crystal & symmetry & method & bulk modulus B [GPa] \\
\hline
ordered In0.5Al0.5Bi & Pmmn, #59 & DFT (r2SCAN) & 50 \\
PtNiGe & P4/nmm, #129 & DFT (PBEsol) & 210 \\